Calculated properties

## NiRh4IrGa2 [P4/mmm]
r2SCAN results
absolute value of the spin moment μ_S at the Ni site (SOC included): 0.82 μ_B
absolute value of the spin moment μ_S at the Rh site (SOC included): 0.16 μ_B

## FePt2Zn [Pmmm]
r2SCAN results
absolute value of the spin moment μ_S at the Fe site (SOC included): 3.38 μ_B
absolute value of the spin moment μ_S at the Pt site (SOC included): 0.27 μ_B
total m_s (with SOC): 3.81 μB per formula unit

## Bi2CuRuO6 [P21/c]
r2SCAN+U results
absolute value of the spin moment μ_S at the Ru site (SOC included): 1.36 μ_B

## NbAu8 [I4/mmm]
r2SCAN results
absolute value of the spin moment μ_S at the Nb site (SOC included): 0.00 μ_B